DFT results

- NiPt (Pm-3m, #221): MACE-MPA-0 (machine-learned potential) energy per atom referenced to the P2 structure 50.99 meV/atom
- ordered Sn₀.₅Ge₀.₅ (P6₃mc, #186): SevenNet-l3i5 (machine-learned potential) energy per atom referenced to the P2 structure -139.6 meV/atom